Simulation summary

## alpha-krypton difluoride (space group I4/mmm), at 1.5 GPa
HSE06+D3 results
theoretical direct gap E_g,dir: 5.455 eV

## C₄₆H₂₆Br₆N₈O₁₂ (space group P1̄), at 1.5 GPa
HSE06+D3(BJ) results
theoretical direct gap E_g,dir: 2.275 eV

## RbAgF₆ (space group R3̄)
MN15-L results
theoretical direct gap E_g,dir: 2.617 eV

## C₆H₈B₂Se₄ (space group P1̄)
DD-PBE0 results
theoretical direct gap E_g,dir: 4.238 eV